Computed values

1. Hf$_3$ReRh$_2$ [P4/mmm, No. 123]: Meep, on r2SCAN dense-line contrast of the mask 93.2 %, mask's best-focus shift between two pitches 7.3 nm
2. MoReSi$_2$ [P$\bar{6}$m2, No. 187]: Meep, on r2SCAN dense-line contrast of the mask 96.2 %, mask's best-focus shift between two pitches 4.8 nm
3. Ta$_3$WNi$_4$B$_4$ [Pmm2, No. 25]: Meep, on r2SCAN dense-line contrast of the mask 95.3 %, mask's best-focus shift between two pitches 6.4 nm
4. BaIr$_4$Ge$_4$ [I4/m, No. 87]: Meep, on r2SCAN dense-line contrast of the mask 97.8 %, mask's best-focus shift between two pitches 5.6 nm